Simulation summary

[r²SCAN] Ti2Nb3Ru in P63/mmc, hexagonal: wavelength (dip in reflectance) = 450 nm, reflectance (dip in reflectance) = 54 %
[r²SCAN] Ho5Mg24 in I-43m: wavelength (dip in reflectance) = 510 nm, reflectance (dip in reflectance) = 67 %
[r2SCAN+rVV10] NiAs-type ScTe: wavelength (dip in reflectance) = 560 nm, reflectance (dip in reflectance) = 22 %
[r²SCAN] TiCoNiGa in F-43m, cubic: wavelength (dip in reflectance) = 480 nm, reflectance (dip in reflectance) = 40 %